Computed values

## Zr<sub>8</sub>CN<sub>2</sub> (C2/m), (110) slab, top layer a half-occupied layer of C, then Zr
r²SCAN results
surface energy: 2.06 J/m2

## Cu<sub>2</sub>HgIn<sub>2</sub>S<sub>5</sub> (Cm), Cu-on-In antisite (CuIn), 2a site at (0.79, 0, 0.81)
r2SCAN with HSE06 band edges results
remark: further charges may be stable
transition level above valence band (0/-1): 0.03 eV
transition level below conduction band (0/-1): 0.72 eV
transition level above valence band (-1/-2): 0.11 eV
transition level below conduction band (-1/-2): 0.64 eV

## Fe<sub>0.75</sub>La<sub>0.25</sub>Pd<sub>3</sub> (Pm-3m), configurationally random alloy
r²SCAN results
mean sizes of spin moments in atomic spheres (Fe): 3.61 μB
mean sizes of spin moments in atomic spheres (Pd): 0.25 μB

## ZnTa2O6 (P42/mnm), F on O's site, site 8j at 0.3 0.3 0.32, in the growth that favours it most
r2SCAN with HSE06 band edges results
remark: further charges may be stable
formation energy with Fermi level in mid gap: -0.74 eV